Calculated properties

Ca3Mg2Cu2As4 in #164 by r2SCAN => atomic volume 21.3 Å³/atom
TiNb(PO4)3 in R3c by r2SCAN => rigidity modulus 45.3 GPa, Young's modulus (Y) 118 GPa, Poisson ratio (ν) 0.30, density 2.99 g/cm^3, inverse volume compressibility 74.0 GPa, universal anisotropy 2.3